Crystal & Symmetry & Case & Functional & Result \\
\hline
CrCu2In & Fm-3m & - & WC & electronic density of states near the Fermi level (within about 0.4 eV) 0.542 states/eV per atom; degree of spin polarisation around EF 19.60 %; maximum spin magnetic moment on a single atom 2.973 μ_B; magnetocrystalline anisotropy energy (MAE, easy axis positive) 0.000 meV atom⁻¹; volumetric magnetocrystalline anisotropy Kmc (positive for easy axis, negative for easy plane) 0.000 MJ/m³; orbital magnetic moment of the most magnetic element -0.034 μ_B \\
Rh₅Ir₅Mn₂ & Pmma & 2 + 2 superlattice & MACE-MPA-0 (machine-learned potential) & volume 14.1 Å^3/atom \\